Calculated properties

Formula  System  Theory  Remark  ⁶⁷Zn isotropic hyperfine parameter A_iso [MHz]  Smallest-magnitude principal value of the ⁶⁷Zn hyperfine tensor [MHz]  Intermediate-magnitude principal value of the ⁶⁷Zn hyperfine tensor [MHz]  Zinc-67 principal hyperfine parameter A of largest magnitude [MHz]
amorphous InGaZnO4  Zn atom (neighbours O at 1.93, 1.97, 2.13 and 2.26 Å; nearest metal Ga at 2.73 Å; 1.88 Å from the defect) at an O vacancy (charge +1; the missing O was bonded to 1 In, 1 Ga and 1 Zn; nearest metals Zn at 1.9 Å, Ga at 2.0 Å, In at 2.6 Å, Ga at 2.6 Å and In at 2.9 Å)  r2SCAN meta-GGA  not checked against measurements; a learned potential made the glass; it may ionize in a larger cell; the isotropic part lacks core polarization; this form is never the stable one in HSE06  73.7  66.6  67.4  87.2
non-crystalline In–Ga–Zn oxide with [In]:[Ga]:[Zn] = 1:3:6  Zn atom (neighbours O at 1.87, 2.00, 2.12, 2.18 and 2.33 Å; nearest metal Zn at 2.88 Å; 2.84 Å from the defect) at interstitial H (charge 0; as H on metal; nearest metals Zn at 1.7 Å, Zn at 1.7 Å, Ga at 2.8 Å, Zn at 2.8 Å and Zn at 3.1 Å)  r2SCAN meta-GGA  a learned potential made the glass; the structure isn't a minimum in HSE06; the isotropic part lacks core polarization; this form is never the stable one in HSE06  -5.6  -4.9  -5.7  -6.2
amorphous InZnO_x (In/Zn = 1/3)  Zn atom (neighbours O at 1.97, 2.01, 2.02 and 2.03 Å; H at 1.74 Å; nearest metal Zn at 2.86 Å; 1.74 Å from the defect) at interstitial H (charge 0; as H on metal; nearest metals Zn at 1.7 Å, Zn at 1.8 Å, Zn at 2.5 Å, Zn at 2.8 Å and Zn at 2.8 Å)  HSE06 on r2SCAN geometries  a learned potential made the glass; the structure isn't a minimum in HSE06; the isotropic part lacks core polarization; this form is never the stable one in HSE06  -53.3  -36.9  -54.7  -68.4
amorphous GaZnO_x (Ga/Zn = 1/2)  Zn atom (neighbours O at 1.90, 1.96 and 2.02 Å; nearest metal Zn at 2.79 Å; 1.71 Å from the defect) with the most spin in its sphere at an O vacancy (charge +1; the missing O was bonded to 4 Zn; nearest metals Zn at 1.7 Å, Zn at 2.1 Å, Zn at 2.1 Å, Zn at 2.6 Å and Zn at 3.2 Å)  LAK on r2SCAN geometries  not checked against measurements; a learned potential made the glass; the isotropic part lacks core polarization; this form is never the stable one in HSE06  318  305  308  339
amorphous In-Zn oxide (In:Zn = 1:1)  Zn atom (neighbours O at 1.97, 2.02 and 2.03 Å; nearest metal Zn at 2.79 Å; 1.73 Å from the defect) with the most spin in its sphere at an O vacancy (charge +1; the missing O was bonded to 1 In and 2 Zn; nearest metals Zn at 1.7 Å, Zn at 2.0 Å, In at 2.4 Å, In at 3.4 Å and Zn at 3.6 Å)  HSE06 on r2SCAN geometries  not checked against measurements; a learned potential made the glass; the structure isn't a minimum in HSE06; it may ionize in a larger cell; the isotropic part lacks core polarization; this form is never the stable one in HSE06  394  384  384  416
non-crystalline In–Ga–Zn oxide with [In]:[Ga]:[Zn] = 1:2:1  Zn atom (neighbours O at 1.96, 1.99, 2.04 and 2.11 Å; nearest metal Ga at 2.96 Å; 4.58 Å from the defect) at an O vacancy (charge +1; the missing O was bonded to 1 In and 2 Ga; nearest metals Ga at 1.8 Å, Ga at 2.3 Å, In at 3.3 Å, In at 3.3 Å and Ga at 3.5 Å)  LAK on r2SCAN geometries  not checked against measurements; a learned potential made the glass; the isotropic part lacks core polarization; this form is never the stable one in HSE06  8.5  8.2  8.6  8.8
amorphous InZnO_x (In/Zn = 1/5)  Zn atom (neighbours O at 1.91, 1.96, 2.01 and 2.02 Å; nearest metal In at 2.86 Å; 4.79 Å from the defect) at an O vacancy (charge +1; the missing O was bonded to 4 Zn; nearest metals Zn at 1.8 Å, Zn at 2.1 Å, Zn at 2.3 Å, Zn at 2.6 Å and Zn at 3.6 Å)  r2SCAN meta-GGA  not checked against measurements; a learned potential made the glass; it may ionize in a larger cell; the isotropic part lacks core polarization; this form is never the stable one in HSE06  15.9  14.9  15.3  17.7
amorphous Ga-Zn oxide (Ga:Zn = 1:5)  Zn atom (neighbours O at 1.83, 1.91 and 2.09 Å; nearest metal Ga at 2.79 Å; 1.91 Å from the defect) at an O vacancy (charge +1; the missing O was bonded to 1 Ga and 3 Zn; nearest metals Ga at 1.7 Å, Zn at 1.9 Å, Zn at 2.5 Å, Zn at 2.7 Å and Ga at 3.2 Å)  r2SCAN meta-GGA  not checked against measurements; a learned potential made the glass; the isotropic part lacks core polarization; this form is never the stable one in HSE06  27.2  17.5  24.8  39.3
amorphous Ga-Zn oxide (Ga:Zn = 2:1)  Zn atom (neighbours O at 1.88, 1.90, 2.03 and 2.07 Å; nearest metal Zn at 2.86 Å; 2.54 Å from the defect) at an O vacancy (charge +1; the missing O was bonded to 2 Ga and 2 Zn; nearest metals Ga at 1.8 Å, Zn at 2.1 Å, Ga at 2.4 Å, Zn at 2.5 Å and Ga at 3.4 Å)  LAK on r2SCAN geometries  not checked against measurements; a learned potential made the glass; the isotropic part lacks core polarization; this form is never the stable one in HSE06  -11.0  -10.2  -10.5  -12.3
amorphous InZnO_x (In/Zn = 1/2)  Zn atom (neighbours O at 1.93, 1.97 and 1.99 Å; nearest metal Zn at 2.85 Å; 1.74 Å from the defect) with the most spin in its sphere at an O vacancy (charge +1; the missing O was bonded to 2 In and 1 Zn; nearest metals Zn at 1.7 Å, In at 2.1 Å, In at 2.1 Å, Zn at 2.9 Å and Zn at 3.2 Å)  LAK on r2SCAN geometries  not checked against measurements; a learned potential made the glass; the isotropic part lacks core polarization; this form is never the stable one in HSE06  159  150  151  176
non-crystalline In–Ga–Zn oxide with [In]:[Ga]:[Zn] = 2:1:3  Zn atom (neighbours O at 1.91, 1.97, 1.97 and 2.07 Å; nearest metal Zn at 2.78 Å; 2.85 Å from the defect) at interstitial H (charge 0; as H on metal; nearest metals Zn at 1.7 Å, In at 2.0 Å, Zn at 2.8 Å, Zn at 2.9 Å and Zn at 3.0 Å)  LAK on r2SCAN geometries  a learned potential made the glass; the structure isn't a minimum in HSE06; the isotropic part lacks core polarization; this form is never the stable one in HSE06  -6.7  -6.4  -6.5  -7.2
amorphous GaZnO_x (Ga/Zn = 1/1)  Zn atom (neighbours O at 1.88, 1.94 and 1.95 Å; nearest metal Zn at 2.82 Å; 2.14 Å from the defect) at an O vacancy (charge +1; the missing O was bonded to 4 Zn; nearest metals Zn at 1.9 Å, Zn at 1.9 Å, Zn at 2.1 Å, Zn at 2.8 Å and Ga at 3.3 Å)  HSE06 on r2SCAN geometries  not checked against measurements; a learned potential made the glass; the isotropic part lacks core polarization; this form is never the stable one in HSE06  19.0  15.4  18.3  23.2
non-crystalline In–Ga–Zn oxide with [In]:[Ga]:[Zn] = 1:1:2  Zn atom (neighbours O at 1.94, 1.99, 2.07 and 2.08 Å; H at 1.86 Å; nearest metal Zn at 2.90 Å; 1.86 Å from the defect) at an O vacancy holding two H (charge +1; as two H on metals; the missing O was bonded to 1 Ga and 2 Zn; nearest metals Ga at 1.9 Å, Zn at 2.0 Å, Zn at 2.2 Å, Zn at 3.2 Å and Ga at 3.3 Å)  HSE06 on r2SCAN geometries  a learned potential made the glass; the structure isn't a minimum in HSE06; the isotropic part lacks core polarization; this form is never the stable one in HSE06  -35.1  -23.2  -38.8  -43.2
amorphous In-Ga-Zn oxide (In:Ga:Zn = 3:2:1)  Zn atom (neighbours O at 1.93, 1.98, 2.00 and 2.01 Å; nearest metal In at 2.97 Å; 3.75 Å from the defect) at interstitial H (charge 0; as H on metal; nearest metals Zn at 1.7 Å, Ga at 2.5 Å, In at 2.8 Å, Ga at 2.9 Å and In at 2.9 Å)  HSE06 on r2SCAN geometries  a learned potential made the glass; the isotropic part lacks core polarization; this form is never the stable one in HSE06  -5.0  -3.6  -5.2  -6.3
amorphous In-Ga-Zn oxide (In:Ga:Zn = 1:3:2)  Zn atom (neighbours O at 1.90, 1.95 and 2.09 Å; nearest metal Zn at 2.82 Å; 1.38 Å from the defect) at an O vacancy holding one H (charge 0; as H on metal; the missing O was bonded to 1 Ga and 3 Zn; nearest metals Zn at 1.4 Å, Ga at 1.8 Å, Ga at 3.2 Å, Zn at 3.4 Å and Ga at 3.6 Å)  HSE06 on r2SCAN geometries  not checked against measurements; a learned potential made the glass; the isotropic part lacks core polarization; this form is never the stable one in HSE06  149  141  143  163
non-crystalline In–Ga–Zn oxide with [In]:[Ga]:[Zn] = 2:1:2  Zn atom (neighbours O at 1.88, 1.92, 2.02 and 2.08 Å; H at 1.74 Å; nearest metal Zn at 2.71 Å; 1.74 Å from the defect) at interstitial H (charge 0; as H on metal; nearest metals Zn at 1.7 Å, Zn at 2.0 Å, In at 3.1 Å, Ga at 3.1 Å and Zn at 3.3 Å)  LAK on r2SCAN geometries  a learned potential made the glass; the structure isn't a minimum in HSE06; the isotropic part lacks core polarization; this form is never the stable one in HSE06  -53.6  -41.1  -44.5  -75.2